According to HSE, chlorine replacing oxygen in baddeleyite (zirconia) (on the O site with 3 Zr neighbours at a mean 2.09 Å, net spin 1 μB at charge +2 and 0 μB at charge +1) (remark: one charge is never the lowest (negative U); the host itself traps this carrier about as well) has a transition level above valence band (+2/+1) of 0.42 eV and a transition level below conduction band (+2/+1) of 4.87 eV.
At the RPBE//rev-vdW-DF2 level, NO adsorbed on Rh(111) precovered with 1.9 (Cp) per nm² (1.57 nm² cell) (remark: the same calculation in rev-vdW-DF2 missed its lab check on clean surfaces; the clean surface's cell may differ in width) shows a change in adsorption energy from the clean surface (positive if weaker) of -0.01 eV.
According to r2SCAN with half a core hole, an O atom (neighbours Ga at 1.80 Å (which has 4 O), Zn at 1.88 Å (4 O), Zn at 2.03 Å (4 O)) in amorphous gallium zinc oxide with an atomic Ga:Zn ratio of 1:1 (defect-free, quenched sample 2, 1 eV broadening, energy scale calibrated to ZnO's measured peak) (remark: not checked against measurements; a learned potential made the glass) has a peak cross-section of the O K-edge absorption (1st of 3 peaks) of 1.32 Mb, a peak cross-section of the O K-edge absorption (2nd of 3 peaks) of 0.68 Mb and a peak cross-section of the O K-edge absorption (3rd of 3 peaks) of 0.51 Mb.
According to PBEsol (partly with r2SCAN force constants) + T-matrix and Boltzmann transport, interstitial fluorine in carbon [Fd-3m, no. 227] (charge -1, no free-carrier scattering, 1e20 defects/cm³, 300 K, relaxation-time approximation) (remark: the same calculation in r2SCAN missed its lab check on dopants that give free carriers; may not be converged in the phonon mesh; from a small supercell, whose images affect the defect strongly; rough, as an atom is too loosely held to be harmonic) has a phonon frequency (below which 50% of the heat is carried) of 10 THz and a phonon mean free path (below which 50% of the heat is carried) of 480 nm.
At the r²SCAN level, an ordered alloy with Al on 1 of 4 Ga sites in GaN [P63mc] (wurtzite structure, neutral Ga3AlN4 cell of symmetry P3m1, Al fills whole (0001) planes) (remark: good to about 1 Å³) shows a volume change per Al atom (from the pure host) of -2.0 Å³.
According to HSE, interstitial fluorine in ordered Hf0.5Zr0.5O2 [P21, no. 4] (an ordered alloy) (remark: the guest may have taken a host atom's site; this charge state isn't settled) has a distance from the F atom to its nearest neighbour, Zr (charge +3) of 2.21 Å.
At the r²SCAN level, near-interface V_O, a-Al2O3 on bixbyite In2O3(001) (3.1 Å into the amorphous Al2O3 from interface 2, at a site bonded to 3 Al, Fermi level at the VBM of bixbyite In2O3, against O2 molecules) (remark: one site in one model; not converged with the cell's size; a lower structure may be missing; not checked against measurements) shows a formation energy (charge +2) of 0.18 eV.
According to harmonic transition-state theory on r2SCAN+rVV10//rev-vdW-DF2, the decomposition of SiH2I* to SiH2* and I* on the Sc/Si-terminated (010) surface of ScSi indexed with c < a < b (remark: the same calculation in rev-vdW-DF2 missed its lab check on barriers) has a log10 of the backward rate constant in s⁻¹ (300 °C, per site at unit coverages) of 4.3.
At the B3LYP-D4/C-PCM level, the fourth transition state in the aqueous cleavage of the Ti-N bond of TiF3-NHTi(OH)3 (a cluster model of the oxidised surface of a nitride of Ti) by H2O2 (keeping its O-O bond) (3 further explicit waters, etchant at 1 mol/L, a path on which the metal first binds the new group; at this point: Ti-N breaks) shows a Ti-N distance (bond to the leaving group) of 2.900 Å and a magnitude of the imaginary frequency of 95 cm-1.
At the r2SCAN on HSE06 geometries level, gold replacing titanium in tetragonal strontium titanate (charge 0, spin 1/2, about C1 symmetry, nucleus: O with 1 Ti at 1.97 Å, 1 Au at 1.99 Å and 3 Sr at 2.59 to 2.91 Å, 1.99 Å from the atom with the most spin) (remark: this charge is never the stable one; some of the distortion may be the host's own) shows a quadrupole coupling eQVzz/h of ¹⁷O of -8.18 MHz and a net spin on the atom (in its Voronoi cell) of 0.021 electrons.
According to BEEF-vdW on rescaled rev-vdW-DF2 geometries, out-diffusion of B toward the ferromagnetic Ni(100) surface (1.8 B atoms/nm², from its most stable site 2.15 to 4.3 Å deep to that up to 2.15 Å deep) (remark: not checked against measurements; a whole plane shifted sideways, so it may depend on the slab's size; the saddle leads to a state with a displaced host atom) has an overall barrier (without zero-point energy) of 0.86 eV.
At the HSE06 on r2SCAN geometries level, an O atom (bonded to 1 In and 3 Zn; 2.76 Å from the defect) at an O vacancy holding one H (charge +1; as H on metal; the missing O was bonded to 3 In and 1 Zn; nearest metals In at 2.0 Å, In at 2.1 Å, Zn at 2.5 Å, In at 2.6 Å and Zn at 3.2 Å) in amorphous InGaZnO_x (In/Ga/Zn molar ratio 2/1/3) (remark: such values missed their lab check; a learned potential made the glass) shows a quadrupole coupling C_Q of ¹⁷O of -1.12 MHz.